In-Ga-Zn oxide (amorphous, 1:3:6 metal atomic ratio), O atom (bonded to 2 Ga and 1 Zn; 2.72 Å from the defect) at an O vacancy holding one H (charge -1; as H on metal; the missing O was bonded to 2 Ga and 1 Zn; nearest metals Ga at 1.7 Å, Zn at 1.9 Å, Ga at 2.5 Å, Zn at 3.2 Å and Ga at 3.3 Å)
functional: HSE06 on r2SCAN geometries
remark: such values missed their lab check; a learned potential made the glass; it may ionize in a larger cell; metals trap two of the electrons, and in HSE06 such forms are almost never as stable as charge +1
oxygen-17 quadrupolar coupling C_Q: 5.74 MHz

In-Ga-Zn oxide (amorphous, 2:1:3 metal atomic ratio), O atom (bonded to 2 In and 2 Zn; to 1 In and 2 Zn without the defect; 2.81 Å from the defect) at interstitial H (charge -1; as H on metal; nearest metals Zn at 1.5 Å, Zn at 1.8 Å, Zn at 1.9 Å, Zn at 2.9 Å and Zn at 3.4 Å)
functional: LAK on r2SCAN geometries
remark: such values missed their lab check; a learned potential made the glass; usually not the lowest form at this charge; includes a lasting rearrangement of the glass
oxygen-17 quadrupolar coupling C_Q: 1.47 MHz

amorphous InZnO_x (In/Zn = 1/1), O atom (bonded to 2 In and 2 Zn; 3.50 Å from the defect) at interstitial H (charge -1; as a hydroxyl; nearest metals Zn at 2.5 Å, Zn at 2.7 Å, In at 2.8 Å, In at 2.8 Å and In at 3.0 Å)
functional: LAK on r2SCAN geometries
remark: such values missed their lab check; a learned potential made the glass; it may ionize in a larger cell; metals trap two of the electrons, and in HSE06 such forms are almost never as stable as charge +1
oxygen-17 quadrupolar coupling C_Q: 3.86 MHz

amorphous form of Ga$_{2}$O$_{3}$, O atom (bonded to 3 Ga; 2.73 Å from the defect) at interstitial H (charge +1; as a hydroxyl; nearest metals Ga at 2.4 Å, Ga at 2.5 Å, Ga at 2.5 Å, Ga at 2.6 Å and Ga at 3.0 Å)
functional: HSE06 on r2SCAN geometries
remark: such values missed their lab check; a learned potential made the glass
oxygen-17 quadrupolar coupling C_Q: 6.53 MHz